Calculations on ZrCl3 (P6_3/mcm) with revPBE+D3 yield a formation energy of -1.86 eV/atom. In experiments on ZrCl3 (phase not stated), the formation enthalpy is -171 kcal/mol, or -1.85 eV/atom (298 K).
Calculations on TiAu2 (I4/mmm) with r2SCAN0 yield a formation energy of -0.50 eV/atom.